Simulation summary

Rb6AgF12 (space group R-3, rhombohedral) was studied in r2SCAN, where its mean atoms-in-molecules (AIM) charge on Rb equals 0.92 e, its mean atoms-in-molecules (AIM) charge on Ag equals 1.57 e and its mean atoms-in-molecules (AIM) charge on F equals -0.59 e.